First-principles data

Task: estimate the HSE06+D3 result for a sheet of Sc2CF2 in P-3m1, no. 164 (1-layer).
Answer: average nearest-neighbour interatomic distance 2.213 Å, height difference Δz between the highest and lowest atoms 4.790 Å and lattice parameter a 3.262 Å

Task: estimate the DFT (PBEsol) result for the (110) face of MoSnO4 in I4_1md, no. 109 (4.7 Å thick layer) (remark: not the ground state).
Answer: average nearest-neighbour interatomic distance 1.850 Å, z_max − z_min of the slab's atomic positions 4.749 Å and minimum atomic pair distance r_min 1.747 Å

Q: What does r2SCAN meta-GGA give for the (11-20) face of InAuTi4C2 in P-6m2, no. 187 (6.1 Å thick layer)?
A: The average nearest-neighbour interatomic distance is 2.242 Å, the z_max − z_min of the slab's atomic positions is 4.615 Å and the minimum atomic pair distance r_min is 1.975 Å.

Task: estimate the DFT (PBEsol) result for a (001) film of InTi3 (t_film ≈ 10 Å, surface ∥ parent {10-10}_hex, Ga replacing the outermost In).
Answer: average nearest-neighbour interatomic distance 2.774 Å, height difference Δz between the highest and lowest atoms 8.604 Å and distance from a substituent to the closest unsubstituted atom of the slab 2.723 Å

Task: estimate the r2SCAN meta-GGA result for the (0001) face of Mo6V in R-3m, no. 166 (6.3 Å thick layer).
Answer: average nearest-neighbour interatomic distance 2.559 Å, z_max − z_min of the slab's atomic positions 4.920 Å and minimum atomic pair distance r_min 2.460 Å

Task: estimate the DFT (PBEsol) result for the (10-10) face of Al4Fe3Mn2 in P-3m1, no. 164 (14.1 Å thick layer).
Answer: average nearest-neighbour interatomic distance 2.390 Å, z_max − z_min of the slab's atomic positions 12.99 Å and minimum atomic pair distance r_min 2.251 Å

Q: What does r2SCAN meta-GGA give for the (100) face of CoIrTi6 in I4/mmm, no. 139 (8.5 Å thick layer) (remark: doubtful)?
A: The average nearest-neighbour interatomic distance is 2.598 Å, the z_max − z_min of the slab's atomic positions is 6.436 Å and the minimum atomic pair distance r_min is 2.513 Å.

Task: estimate the HSE06 hybrid DFT result for the (110) face of CdKRbO2 in I4mm, no. 107 (11.3 Å thick layer).
Answer: average nearest-neighbour interatomic distance 2.277 Å, z_max − z_min of the slab's atomic positions 8.809 Å and minimum atomic pair distance r_min 1.970 Å

Q: What does HSE06 hybrid DFT give for the (11-20) face of corundum-type indium(III) oxide in R-3c, no. 167 (11.0 Å thick layer)?
A: The average nearest-neighbour interatomic distance is 2.092 Å, the z_max − z_min of the slab's atomic positions is 10.41 Å and the minimum atomic pair distance r_min is 2.002 Å.

Task: estimate the r2SCAN meta-GGA result for the (010) face of AlIn2BSb4 in Cm, no. 8 (4.3 Å thick layer).
Answer: average nearest-neighbour interatomic distance 2.468 Å, z_max − z_min of the slab's atomic positions 3.541 Å and minimum atomic pair distance r_min 2.190 Å

Task: estimate the r2SCAN meta-GGA result for the (100) face of Ga3N2P in C2, no. 5 (5.1 Å thick layer).
Answer: average nearest-neighbour interatomic distance 1.976 Å, z_max − z_min of the slab's atomic positions 4.269 Å and minimum atomic pair distance r_min 1.860 Å

Q: What does r2SCAN meta-GGA give for the (100) face of Cu2LaP2 in P4/nmm, no. 129 (4.2 Å thick layer)?
A: The average nearest-neighbour interatomic distance is 2.426 Å, the z_max − z_min of the slab's atomic positions is 2.706 Å and the minimum atomic pair distance r_min is 2.258 Å.

Q: What does r2SCAN meta-GGA give for Fe4Pt5 in I4/mmm (remark: doubtful: the cell's symmetry or starting geometry may have kept it from a lower structure)?
A: The average nearest-neighbour interatomic distance is 2.647 Å, the lattice parameter a is 8.019 Å and the c is 3.976 Å.

Q: What does HSE06 hybrid DFT give for the (100) face of indium tantalate in Cmmm, no. 65 (6.8 Å thick layer)?
A: The average nearest-neighbour interatomic distance is 1.908 Å, the z_max − z_min of the slab's atomic positions is 6.796 Å and the minimum atomic pair distance r_min is 1.772 Å.

Q: What does DFT (PBEsol) give for a (101) film of Ru2BaAs2 (approximately 8 Å thick, indexed in the ordered unit cell, with P on the outermost As sites)?
A: The average nearest-neighbour interatomic distance is 2.513 Å, the height difference Δz between the highest and lowest atoms is 6.274 Å and the distance from a substituent to the closest unsubstituted atom of the slab is 2.251 Å.

Task: estimate the DFT (PBEsol) result for the (10-10) face of Mn3Hf2Ge in P6_3/mmc, no. 194 (8.5 Å thick layer).
Answer: average nearest-neighbour interatomic distance 2.480 Å, z_max − z_min of the slab's atomic positions 7.362 Å and minimum atomic pair distance r_min 2.046 Å

Task: estimate the r2SCAN meta-GGA result for the (11-20) face of IrKS2 in R-3m, no. 166 (5.6 Å thick layer).
Answer: average nearest-neighbour interatomic distance 2.526 Å, z_max − z_min of the slab's atomic positions 4.844 Å and minimum atomic pair distance r_min 2.287 Å

Q: What does r2SCAN meta-GGA give for the (001) face of NiPd2RuGe2 in P4_2/nmc, no. 137 (19.1 Å thick layer)?
A: The average nearest-neighbour interatomic distance is 2.451 Å, the z_max − z_min of the slab's atomic positions is 16.90 Å and the minimum atomic pair distance r_min is 2.411 Å.

Q: What does r2SCAN meta-GGA give for the (110) surface of Nb8Ni in I4/mmm (6.8 Å film)?
A: The average nearest-neighbour interatomic distance is 2.734 Å, the z_max − z_min of the slab's atomic positions is 4.405 Å and the minimum atomic pair distance r_min is 2.687 Å.

Q: What does r2SCAN meta-GGA give for the (110) surface of MgZrPd2 in Fm-3m (11.4 Å film)?
A: The average nearest-neighbour interatomic distance is 2.741 Å, the z_max − z_min of the slab's atomic positions is 9.422 Å and the minimum atomic pair distance r_min is 2.686 Å.

Task: estimate the r2SCAN meta-GGA result for the (110) surface of Ru2GeSi in Fm-3m (4.2 Å film).
Answer: average nearest-neighbour interatomic distance 2.462 Å, z_max − z_min of the slab's atomic positions 2.352 Å and minimum atomic pair distance r_min 2.421 Å

Q: What does r2SCAN meta-GGA give for the (100) face of AgPd2Sc2 in P4/mbm, no. 127 (11.0 Å thick layer)?
A: The average nearest-neighbour interatomic distance is 2.730 Å, the z_max − z_min of the slab's atomic positions is 9.501 Å and the minimum atomic pair distance r_min is 2.645 Å.

Q: What does r2SCAN meta-GGA give for the (110) face of copper(II) molybdate in Cmcm, no. 63 (14.4 Å thick layer)?
A: The average nearest-neighbour interatomic distance is 1.786 Å, the z_max − z_min of the slab's atomic positions is 12.82 Å and the minimum atomic pair distance r_min is 1.711 Å.

Q: What does r2SCAN meta-GGA give for the (11-20) face of Zn2Au4YMg in R-3m, no. 166 (11.2 Å thick layer)?
A: The average nearest-neighbour interatomic distance is 2.716 Å, the z_max − z_min of the slab's atomic positions is 9.276 Å and the minimum atomic pair distance r_min is 2.660 Å.

Task: estimate the r2SCAN meta-GGA result for the (110) surface of YSc4 in I4/mmm (4.7 Å film).
Answer: average nearest-neighbour interatomic distance 3.060 Å, z_max − z_min of the slab's atomic positions 2.395 Å and minimum atomic pair distance r_min 2.998 Å

Task: estimate the r2SCAN meta-GGA result for the (100) face of Si2CSn in Fmm2, no. 42 (12.8 Å thick layer).
Answer: average nearest-neighbour interatomic distance 1.955 Å, z_max − z_min of the slab's atomic positions 11.68 Å and minimum atomic pair distance r_min 1.787 Å

Q: What does DFT (PBEsol) give for the (001) face of GaNbF6 in Fm-3m, no. 225 (4.5 Å thick layer)?
A: The average nearest-neighbour interatomic distance is 1.987 Å, the z_max − z_min of the slab's atomic positions is 3.753 Å and the minimum atomic pair distance r_min is 1.877 Å.

Task: estimate the r2SCAN meta-GGA result for the (100) face of Zn5S3Se2 in Imm2, no. 44 (7.7 Å thick layer).
Answer: average nearest-neighbour interatomic distance 2.305 Å, z_max − z_min of the slab's atomic positions 6.392 Å and minimum atomic pair distance r_min 2.256 Å

Q: What does DFT (PBEsol) give for a (110) film of BiAuPd2 (approximately 9 Å thick, with Pt on the outermost Au sites)?
A: The average nearest-neighbour interatomic distance is 2.736 Å, the height difference Δz between the highest and lowest atoms is 7.271 Å and the distance from a substituent to the closest unsubstituted atom of the slab is 2.729 Å.

Q: What does r2SCAN meta-GGA give for the (11-20) face of Ag2CaSrAs2 in P-3m1, no. 164 (11.1 Å thick layer)?
A: The average nearest-neighbour interatomic distance is 2.777 Å, the z_max − z_min of the slab's atomic positions is 9.318 Å and the minimum atomic pair distance r_min is 2.555 Å.

Task: estimate the HSE06 hybrid DFT result for the (010) face of K2S2O5 in P2_1/m, no. 11 (9.2 Å thick layer).
Answer: average nearest-neighbour interatomic distance 1.746 Å, z_max − z_min of the slab's atomic positions 8.547 Å and minimum atomic pair distance r_min 1.456 Å

Task: estimate the r2SCAN meta-GGA result for the (100) surface of NiPS in Pca21 (10.9 Å film).
Answer: average nearest-neighbour interatomic distance 2.176 Å, z_max − z_min of the slab's atomic positions 9.606 Å and minimum atomic pair distance r_min 2.121 Å